Compound & Functional & Remark & Activation energy from the adsorbed reactant [eV] & Energy of the activated complex relative to the reactant in the gas phase [eV] \\
\hline
reaction Ru(MeCp)2* → Ru(cyclo[C(CH2)CHCHCHCH])(MeCp)* + H* on Ru(0001) & rev-vdW-DF2 & this method missed its lab check & 0.43 & -0.86 \\